Bi<sub>6</sub>FeNb<sub>3</sub>O<sub>18</sub> (P1, No. 1) | hybrid DFT (HSE06) | calculated least direct gap: 3.74 eV